- Li3Y2AsP2 (R3m): r2SCANh enthalpy of formation -1.36 eV per atom
- laurionite-type lead hydroxyiodide: r2SCAN enthalpy of formation -1.05 eV per atom
- rubidium hexafluorotitanate (P-3m1): r2SCAN+U enthalpy of formation -3.52 eV per atom
- SiHCl3 (Pnma): r2SCAN+rVV10 enthalpy of formation -1.14 eV per atom
- RbNaLi3Br5 (P21): r2SCAN enthalpy of formation -1.76 eV per atom
- BaMg5Sb4 (P3m1): HSEsol enthalpy of formation -0.64 eV per atom
- MoBeB (Cmcm): r2SCAN enthalpy of formation -0.22 eV per atom
- LiBeBO3 (P-6c2): r2SCAN enthalpy of formation -2.63 eV per atom
- lithium nitridoferrate(II) (P-1): r2SCAN enthalpy of formation -0.43 eV per atom
- CsNaPdH2 (Cmcm): r2SCAN enthalpy of formation -0.28 eV per atom
- SrCdHf2O6 (Pmc21): r2SCAN enthalpy of formation -3.19 eV per atom
- Cs4CuO4 (P42/nmc): r2SCAN enthalpy of formation -1.07 eV per atom
- NaLi3Cl4 (Pm-3m): PBE0 enthalpy of formation -1.92 eV per atom
- thallium(I) orthovanadate (Imm2): PBEsol enthalpy of formation -1.52 eV per atom
- sodium trichloromercurate (Pnma): r2SCAN+rVV10 enthalpy of formation -1.34 eV per atom
- Co5Pt11Sn2 (Cmmm): PBE enthalpy of formation -0.15 eV per atom
- NaGaGeSe4 (I-4): HSEsol enthalpy of formation -0.70 eV per atom
- Y3SbO4 (P4/mmm): PBE enthalpy of formation -2.85 eV per atom
- AgMn2FeSe4 (P-42m): r2SCAN enthalpy of formation -0.57 eV per atom
- YPoCl (Cmcm): r2SCAN+rVV10 enthalpy of formation -1.91 eV per atom
- monoclinic indium niobate: PBE enthalpy of formation -2.23 eV per atom
- GdNiPtZn3 (R3m): r2SCAN+rVV10 enthalpy of formation -0.55 eV per atom
- Zr2Mo3Co (R-3m): r2SCAN enthalpy of formation -0.09 eV per atom
- Na5CrBr8 (Cmmm): r2SCAN+rVV10 enthalpy of formation -1.57 eV per atom